First-principles data

compound & symmetry & system & functional & remark & ²⁹Si principal hyperfine coupling constant (smallest in magnitude) [MHz] & ²⁹Si principal hyperfine coupling constant (intermediate in magnitude) [MHz] & silicon-29 hyperfine interaction along the principal axis of strongest coupling [MHz] \\
\hline
4H-SiC & - & (Mg_Si–H_i) defect complex, 4H polytype, charge 0, spin 1/2, on the quasi-cubic site of Si, about C1 symmetry, nucleus: Si with 4 C at 1.85 to 1.89 Å, 1.85 Å from the atom with the most spin, the lower in isotropic coupling's size of 2 such & HSE06 & the isotropic part lacks core polarization & 25.3 & 26.0 & 26.3 \\
Si & - & (Pt_Si–C_i) defect complex, charge +1, spin 1/2, about Cs symmetry, nucleus: Si with 4 Si at 2.34 to 2.37 Å, 3.43 Å from the atom with the most spin, mean of 2 alike & HSE06 & the isotropic part lacks core polarization & -18.4 & -18.9 & -29.5 \\
beta-Si3N4 & - & (v_Si–O_i) defect complex, charge -3, spin 1/2, about Cs symmetry, nucleus: Si with 4 N at 1.72 to 1.74 Å, 4.1 Å from the atom with the most spin, mean of 2 alike & HSE06 & the isotropic part lacks core polarization & -0.55 & -0.79 & -1.83 \\
Si2N2O & Cmc21 & Sn on Si's site, charge -1, spin 1/2, about C1 symmetry, nucleus: Si with 1 O at 1.62 Å and 3 N at 1.72 to 1.75 Å, 3.02 Å from the atom with the most spin & HSE06 & this charge is never the stable one; the isotropic part lacks core polarization & 10.3 & 12.7 & 12.9 \\
low quartz (SiO2) & - & (C_Si–O_i) defect complex, charge +1, spin 1/2, about C1 symmetry, nucleus: Si with 4 O at 1.61 to 1.62 Å, 2.97 Å from the atom with the most spin & HSE06 & the isotropic part lacks core polarization & -0.64 & 0.81 & 0.83 \\